{"formula": "2H-aluminum nitride", "case": "Sc_{Al}-Si_{Al} pair, charge 0, spin 1/2, about C1 symmetry, nucleus: Al with 4 N at 1.90 to 1.94 Å, 2.94 Å from the atom with the most spin", "xc": "hybrid DFT (HSE06)", "remark": "the isotropic part lacks core polarization", "principal ²⁷Al hyperfine value (smallest in size) [MHz]": 23.9, "principal ²⁷Al hyperfine value (middle in size) [MHz]": 24.1, "principal ²⁷Al hyperfine value (largest in size) [MHz]": 58.2}